First-principles data

Crystal	Symmetry	Functional	Remark	Effective mass of electrons [m_0]
trigonal Sr$_2$SCl$_2$	P-3m1	optB88-vdW	doubtful: it relaxed to a cell whose proportions differ from the given one's by over 8%	0.34
monoclinic Cu$_2$In$_2$S$_3$O	Cm	r2SCAN meta-GGA	-	0.30
LiAlSnS4	I-4	DFT (PBEsol)	-	0.43
monoclinic InGa$_2$BAs$_4$	Cm	HSE06 hybrid DFT	-	0.08
Mo₄TeSSe₆	Cm, no. 8	r2SCAN+rVV10	-	0.75
HfZr3Ir4As4	P-43m	r2SCAN meta-GGA	-	0.08
Cs2K2Mg4Sb3As	I4mm	DFT (PBEsol)	-	0.15
tetragonal CaZn$_4$Se$_5$	I-4m2	optB88-vdW	-	0.12
trigonal Cs$_3$RbNa$_2$P$_2$	P3m1	DFT (PBEsol)	-	0.16
trigonal GeSi$_{11}$	P3m1	DFT-LDA	-	0.27
monoclinic Cs$_4$H$_4$TeS$_3$	Cm	DFT-LDA	-	0.44
orthorhombic Pb$_2$MgSSe$_2$	Imm2	r2SCAN meta-GGA	-	0.24
rhombohedral Li$_2$TlAsI$_6$	R-3	WC	-	0.47
BaGe2F6	Immm	r2SCAN+rVV10	-	1.31
orthorhombic Tl$_2$SCl$_6$	Immm	HISS	doubtful	0.55
monoclinic Y$_2$H$_2$O$_2$SeS	Pm	DFT-LDA	-	2.06
B4PAs2Sb	Pmm2	r2SCAN meta-GGA	-	0.31
orthorhombic Cs$_2$Sn$_2$Br$_5$Cl	Pmc2$_1$	DFT (PBEsol)	-	0.71
CsNaS	P63/mmc	r2SCAN meta-GGA	-	0.33
Li2GeSe3	Imm2	HSE06 hybrid DFT	-	0.35
KTlSr2Br6	R3	r2SCAN meta-GGA	-	0.91
rhombohedral CaAgSI	R-3m	DFT-LDA	-	0.31
rhombohedral CsLiS	R-3m	SCAN	-	0.47
trigonal RbGaGeCl$_6$	P312	DFT (PBEsol)	-	1.05